First-principles data

## O_i near the a-ZrO2/a-Al2O3 interface, at a depth of 5.5 Å in amorphous Al2O3 from interface 1, bonded to 2 Al + 1 O for q = 0 and to 4 Al for q = -2
r²SCAN results
remark: one site in one model; a metastable level in HSE06; includes a wider rearrangement of the stack; the same calculation in HSE06 missed its lab check
transition level above valence band of amorphous ZrO2 (-1/-2): 1.16 eV